First-principles data

InGaZnO<sub>4</sub> quenched into the amorphous state at 3 K ps⁻¹, In atom (bonded to 5 O; 2.65 Å from the defect) at interstitial H (charge -1; as a hydroxyl; nearest metals Zn at 2.4 Å, Ga at 2.5 Å, In at 2.6 Å, In at 2.7 Å and Zn at 3.0 Å) by DFT-r2SCAN (remark: not checked against measurements; a learned potential made the glass; it may ionize in a larger cell; metals trap two of the electrons, and in HSE06 such forms are almost never as stable as charge +1; includes a lasting rearrangement of the glass; without the cell's charged background, about 0.2 eV higher per unit of positive charge; with the core hole its sign may differ) → initial-state chemical shift of the In 1s binding energy from its mean in the defect-free film 0.51 eV, initial-state contribution to the In 1s binding energy shift, referenced to the same atom with no defect present -0.04 eV